Computed values

Task: estimate the r2SCAN+rVV10 result for the clean p(2×2)-reconstructed Si(100) surface with asymmetric (buckled) dimers after uptake of 5.1 HBr/nm² (1.18 nm² cell) (remark: a rebuilt layer, which a real surface needn't reach).
Answer: mean Bader charge (added H bonded to 1 Si) -0.66 e and mean H-Si bond length (added H bonded to 1 Si) 1.484 Å